First-principles data

Crystal; Symmetry; Theory; Result
La2CSe; R-3m, #166; HSE; calculated band gap Eg 0.4 eV
Hf2CuGaSb2; P-4m2; r2SCAN+rVV10; "energy width of the hyperbolic regime 0.00 eV; C* value in CIELAB colour space 12; CIELAB lightness 79; a* -1; CIELAB yellow-blue coordinate b* 12; smallest principal value of ħω_p 2.90 eV"